Computed values

Formula & Symmetry & Case & Functional & Remark & Result \\
\hline
PbGe$_4$ & I$\bar{4}$m2, tetragonal & +2.4% biaxial strain parallel to (001) & SevenNet-l3i5 (machine-learned potential) & - & E(ε) − E(0) 5.946 meV atom⁻¹; average in-plane normal stress (+ tensile, − compressive) 1.419 GPa \\
ScInN$_2$ & R$\bar{3}$m, rhombohedral & -1.2% biaxial strain parallel to (0001) & DFT-PBEsol & - & E(ε) − E(0) 5.066 meV atom⁻¹; average in-plane normal stress (+ tensile, − compressive) -5.534 GPa \\
SnGeSi$_2$O$_8$ & P2/m, monoclinic & under biaxial strain of +1.5% in the (001) plane, other dimensions fixed & rigid-ion Morse (force field) & - & E(ε) − E(0) 8.187 meV atom⁻¹; average in-plane normal stress (+ tensile, − compressive) 9.004 GPa \\
CuGaSTe & I2$_1$2$_1$2$_1$, orthorhombic & -0.8% biaxial strain parallel to (010) & DFT-PBE & - & E(ε) − E(0) 0.732 meV atom⁻¹; average in-plane normal stress (+ tensile, − compressive) -0.584 GPa \\
Cd4Hg2SSe5 & P3m1 & +1.6% biaxial strain in the (11-20) plane, other dimensions held & DFT-PBE & - & E(ε) − E(0) 4.155 meV atom⁻¹; average in-plane normal stress (+ tensile, − compressive) 1.502 GPa \\
Sr2HfRuO6 & I4/m & +2% biaxial strain in the (001) plane & MACE-MPA-0 (machine-learned potential) & - & E(ε) − E(0) 8.351 meV atom⁻¹; average in-plane normal stress (+ tensile, − compressive) 4.983 GPa \\
MnFeBr$_4$ & - & nanosheet, uniaxially strained in-plane by +2%, normal to a shortest lattice vector & DFT-PBE & doubtful: it includes the strain energy of another functional's geometry & E(ε) − E(0) -2.881 meV atom⁻¹ \\
MnInAl & Fmmm & -2.4% biaxial strain in the (010) plane & PET-OMat-S (machine-learned potential) & - & E(ε) − E(0) 13.84 meV atom⁻¹; average in-plane normal stress (+ tensile, − compressive) -4.686 GPa \\
metatelluric acid & P2$_1$2$_1$2$_1$, orthorhombic & -1.5% biaxial strain parallel to (001) & r2SCAN+D3(BJ) & - & E(ε) − E(0) 1.148 meV atom⁻¹; average in-plane normal stress (+ tensile, − compressive) -0.851 GPa \\
fluorite-type nickel disilicide & - & -1.6% uniaxial strain parallel to [001] & PET-OMAD-S (machine-learned potential) & - & E(ε) − E(0) 1.291 meV atom⁻¹; uniaxial stress σ (positive in tension) -2.016 GPa \\
Al$_4$As$_3$Sb & R3m, rhombohedral & +1% biaxial strain parallel to (0001) & PBE+D3(BJ) & - & E(ε) − E(0) 2.208 meV atom⁻¹; average in-plane normal stress (+ tensile, − compressive) 1.423 GPa \\
Mg$_3$CdZn$_4$O$_8$ & Pm, monoclinic & +1.5% biaxial strain parallel to (001) & MACE-MPA-0+D3(BJ) (machine-learned potential) & - & E(ε) − E(0) 3.087 meV atom⁻¹; average in-plane normal stress (+ tensile, − compressive) 2.566 GPa \\
Mo3SSe3Te2 & - & sheet, +0.5% biaxial strain in its plane & DFT-PBEsol & - & E(ε) − E(0) 0.548 meV atom⁻¹; mean in-plane stress (σ$_{xx}$ + σ$_{yy}$)/2 (negative in compression) 0.654 N/m \\
Hf2ZrTiO8 & Pm & +1.6% uniaxial strain along [010], other dimensions held & DFT-PBEsol & - & E(ε) − E(0) 2.110 meV atom⁻¹; uniaxial stress σ (positive in tension) 4.260 GPa \\
ScTaV2Re2 & Imm2 & +3.38% shear strain between [001] and [010] & MACE-MPA-0 (machine-learned potential) & - & E(ε) − E(0) 4.018 meV atom⁻¹; shear stress σ$_s$ 2.326 GPa \\
perovskite cesium calcium fluoride & - & -1% biaxial strain parallel to (001) & MACE-MPA-0+D3(BJ) (machine-learned potential) & - & E(ε) − E(0) 1.298 meV atom⁻¹; average in-plane normal stress (+ tensile, − compressive) -1.124 GPa \\
rhombohedral germanium selenide & - & +2% biaxial strain parallel to (0001) & DFT-PBE & - & E(ε) − E(0) 5.450 meV atom⁻¹; average in-plane normal stress (+ tensile, − compressive) 1.836 GPa \\
14H-SiC & P3m1 & +0.8% uniaxial strain along [11-20] & PET-MAD-S 1.6 (machine-learned potential) & - & E(ε) − E(0) 0.842 meV atom⁻¹; uniaxial stress σ (positive in tension) 3.300 GPa \\
beta-Ga2O3 & C2/m & +1.5% biaxial strain in the (010) plane, other dimensions held & GFN1-xTB (tight binding) & - & E(ε) − E(0) 4.331 meV atom⁻¹; average in-plane normal stress (+ tensile, − compressive) 3.976 GPa \\
γ-GaSe & R3m & +2% biaxial strain in the (0001) plane, other dimensions held & SevenNet-0+D3(BJ) (machine-learned potential) & - & E(ε) − E(0) 6.345 meV atom⁻¹; average in-plane normal stress (+ tensile, − compressive) 1.957 GPa \\
AgCu$_3$O$_2$ & Cmce, orthorhombic & +2% biaxial strain parallel to (001) & PET-OMAD-S (machine-learned potential) & - & E(ε) − E(0) 1.118 meV atom⁻¹; average in-plane normal stress (+ tensile, − compressive) 0.665 GPa \\
Mo$_5$RuAl$_2$ & P$\bar{4}$m2, tetragonal & +0.8% biaxial strain parallel to (110) & SevenNet-0 (machine-learned potential) & - & E(ε) − E(0) 1.843 meV atom⁻¹; average in-plane normal stress (+ tensile, − compressive) 2.421 GPa \\
Cu$_2$GaAlO$_4$ & P$\bar{3}$m1, trigonal & +2% biaxial strain parallel to (0001) & DFT-PBEsol & - & E(ε) − E(0) 7.457 meV atom⁻¹; average in-plane normal stress (+ tensile, − compressive) 5.755 GPa \\
GaAlTe$_2$ & - & nanosheet, in-plane ε$_{xx}$ = ε$_{yy}$ = +0.8% & MACE-MPA-0 (machine-learned potential) & - & E(ε) − E(0) 1.026 meV atom⁻¹; mean in-plane stress (σ$_{xx}$ + σ$_{yy}$)/2 (negative in compression) 0.544 N/m \\